Simulation summary

[r2SCAN meta-GGA] SrMg5Cu2 (space group Immm) (remark: metallic, and in good metals electrons carry most of the heat): bulk over shear modulus = 1.98, longitudinal sound speed = 4.74 km/s, transverse sound speed = 2.60 km/s, mean sound speed = 2.90 km/s, Debye temperature = 305 K, minimum lattice thermal conductivity = 0.69 W/(m K)
[r2SCAN meta-GGA] Rb2YNpO6 (space group Fm-3m): bulk over shear modulus = 1.75, longitudinal sound speed = 5.67 km/s, transverse sound speed = 3.23 km/s, mean sound speed = 3.59 km/s, Debye temperature = 425 K, minimum lattice thermal conductivity = 1.1 W/(m K)
[r2SCAN meta-GGA] Ca2 Ga7 Mg12 (space group P-3, No. 147) (remark: metallic, and in good metals electrons carry most of the heat): bulk over shear modulus = 1.70, longitudinal sound speed = 5.01 km/s, transverse sound speed = 2.87 km/s, mean sound speed = 3.19 km/s, Debye temperature = 344 K, minimum lattice thermal conductivity = 0.78 W/(m K)
[r2SCAN meta-GGA] Be1 Cd1 O2 (space group I-42d, No. 122): bulk over shear modulus = 2.51, longitudinal sound speed = 6.18 km/s, transverse sound speed = 3.15 km/s, mean sound speed = 3.53 km/s, Debye temperature = 483 K, minimum lattice thermal conductivity = 1.5 W/(m K)
[r2SCAN meta-GGA] Mn2 Nb1 Pd9 (space group P4/mmm, No. 123) (remark: metallic, and in good metals electrons carry most of the heat): bulk over shear modulus = 2.57, longitudinal sound speed = 4.97 km/s, transverse sound speed = 2.52 km/s, mean sound speed = 2.82 km/s, Debye temperature = 340 K, minimum lattice thermal conductivity = 0.91 W/(m K)
[r2SCAN meta-GGA] Fe3 Ni8 (space group C2/m, No. 12) (remark: metallic, and in good metals electrons carry most of the heat): bulk over shear modulus = 2.17, longitudinal sound speed = 6.16 km/s, transverse sound speed = 3.29 km/s, mean sound speed = 3.67 km/s, Debye temperature = 494 K, minimum lattice thermal conductivity = 1.4 W/(m K)
[r2SCAN meta-GGA] As7 Ni12 Tb2 (space group P-6, No. 174) (remark: metallic, and in good metals electrons carry most of the heat): bulk over shear modulus = 2.97, longitudinal sound speed = 5.07 km/s, transverse sound speed = 2.44 km/s, mean sound speed = 2.75 km/s, Debye temperature = 343 K, minimum lattice thermal conductivity = 0.97 W/(m K)
[r2SCAN meta-GGA] Au1 Co1 Se4 (space group P2/m, No. 10): bulk over shear modulus = 1.39, longitudinal sound speed = 3.68 km/s, transverse sound speed = 2.23 km/s, mean sound speed = 2.46 km/s, Debye temperature = 266 K, minimum lattice thermal conductivity = 0.60 W/(m K)
[r2SCAN meta-GGA] Ga2 Sn4 Sr3 (space group C2/m, No. 12) (remark: metallic, and in good metals electrons carry most of the heat): bulk over shear modulus = 1.79, longitudinal sound speed = 3.59 km/s, transverse sound speed = 2.03 km/s, mean sound speed = 2.26 km/s, Debye temperature = 217 K, minimum lattice thermal conductivity = 0.44 W/(m K)
[r2SCAN+rVV10] GeS (germanium(II) sulfide) (space group P3m1, No. 156): bulk over shear modulus = 1.52, longitudinal sound speed = 3.64 km/s, transverse sound speed = 2.16 km/s, mean sound speed = 2.39 km/s, Debye temperature = 247 K, minimum lattice thermal conductivity = 0.54 W/(m K)
[r2SCAN+U] CrTiMoO6 (space group P42nm): bulk over shear modulus = 2.04, longitudinal sound speed = 8.75 km/s, transverse sound speed = 4.77 km/s, mean sound speed = 5.32 km/s, Debye temperature = 722 K, minimum lattice thermal conductivity = 2.1 W/(m K)
[r2SCAN+U] Cr1 O4 Rh1 (space group Cmmm, No. 65) (remark: metallic, and in good metals electrons carry most of the heat): bulk over shear modulus = 2.27, longitudinal sound speed = 7.99 km/s, transverse sound speed = 4.21 km/s, mean sound speed = 4.70 km/s, Debye temperature = 651 K, minimum lattice thermal conductivity = 2.0 W/(m K)
[r2SCAN meta-GGA] Ba2 Cu3 Ho1 O6 (space group P4/mmm, No. 123): bulk over shear modulus = 2.21, longitudinal sound speed = 4.97 km/s, transverse sound speed = 2.64 km/s, mean sound speed = 2.95 km/s, Debye temperature = 360 K, minimum lattice thermal conductivity = 0.96 W/(m K)
[r2SCAN meta-GGA] Ge2 Mn3 Nb3 Si1 (space group P-62m, No. 189) (remark: metallic, and in good metals electrons carry most of the heat): bulk over shear modulus = 1.57, longitudinal sound speed = 6.24 km/s, transverse sound speed = 3.66 km/s, mean sound speed = 4.05 km/s, Debye temperature = 489 K, minimum lattice thermal conductivity = 1.2 W/(m K)
[r2SCAN meta-GGA] stillwellite-type calcium borophosphate: bulk over shear modulus = 1.79, longitudinal sound speed = 7.69 km/s, transverse sound speed = 4.35 km/s, mean sound speed = 4.84 km/s, Debye temperature = 655 K, minimum lattice thermal conductivity = 1.9 W/(m K)
[r2SCAN+rVV10] C16H11N3 (space group P-1, No. 2): bulk over shear modulus = 2.55, longitudinal sound speed = 3.52 km/s, transverse sound speed = 1.78 km/s, mean sound speed = 2.00 km/s, Debye temperature = 282 K, minimum lattice thermal conductivity = 0.88 W/(m K)
[r2SCAN+U] Ce2 Cl3 N1 (space group Ibam, No. 72): bulk over shear modulus = 4.22, longitudinal sound speed = 3.72 km/s, transverse sound speed = 1.58 km/s, mean sound speed = 1.78 km/s, Debye temperature = 184 K, minimum lattice thermal conductivity = 0.46 W/(m K)
[r2SCAN+U] F9 Fe1 Ga2 (space group P-3m1, No. 164): bulk over shear modulus = 2.10, longitudinal sound speed = 7.37 km/s, transverse sound speed = 3.98 km/s, mean sound speed = 4.44 km/s, Debye temperature = 553 K, minimum lattice thermal conductivity = 1.5 W/(m K)
[r2SCAN meta-GGA] Al2 Cu1 Fe1 Rh4 (space group P4/mmm, No. 123) (remark: metallic, and in good metals electrons carry most of the heat): bulk over shear modulus = 2.17, longitudinal sound speed = 6.12 km/s, transverse sound speed = 3.27 km/s, mean sound speed = 3.66 km/s, Debye temperature = 462 K, minimum lattice thermal conductivity = 1.3 W/(m K)
[r2SCAN meta-GGA] monazite-type praseodymium(III) phosphate: bulk over shear modulus = 2.05, longitudinal sound speed = 6.25 km/s, transverse sound speed = 3.40 km/s, mean sound speed = 3.79 km/s, Debye temperature = 486 K, minimum lattice thermal conductivity = 1.3 W/(m K)
[r2SCAN+rVV10] Nb5 S20 V3 (space group Cm, No. 8): bulk over shear modulus = 1.33, longitudinal sound speed = 4.51 km/s, transverse sound speed = 2.76 km/s, mean sound speed = 3.05 km/s, Debye temperature = 339 K, minimum lattice thermal conductivity = 0.78 W/(m K)
[r2SCAN+rVV10] P3 Rb2 (space group Fmmm, No. 69): bulk over shear modulus = 1.98, longitudinal sound speed = 3.40 km/s, transverse sound speed = 1.87 km/s, mean sound speed = 2.08 km/s, Debye temperature = 197 K, minimum lattice thermal conductivity = 0.40 W/(m K)
[r2SCAN+U+rVV10] Cl8 Fe2 Fr3 (space group C2/m, No. 12) (remark: metallic, and in good metals electrons carry most of the heat): bulk over shear modulus = 2.58, longitudinal sound speed = 2.49 km/s, transverse sound speed = 1.26 km/s, mean sound speed = 1.41 km/s, Debye temperature = 131 K, minimum lattice thermal conductivity = 0.27 W/(m K)
[r2SCAN+rVV10] NbOI2 (niobium oxydiiodide) (space group C2, No. 5): bulk over shear modulus = 1.45, longitudinal sound speed = 3.20 km/s, transverse sound speed = 1.92 km/s, mean sound speed = 2.12 km/s, Debye temperature = 210 K, minimum lattice thermal conductivity = 0.43 W/(m K)